Calculated properties

[r2SCAN ΔSCF on r2SCAN+rVV10 geometries] Ge(100)-(2×1), with one OH and one H on each dimer, and every OH on the same side of the row, N atom (in N2, which has no bond to the surface; bonded to N; accepting an H bond from O; one of 2 alike) of reacted N2O (split into N2 (with no bond to the surface) and O (on Ge)), coverage 0.78 per nm² (remark: not checked against measurements; other products may be lower): initial-state term of ΔE_B(N 1s) relative to N bonded to N in gaseous N2O = 0.35 eV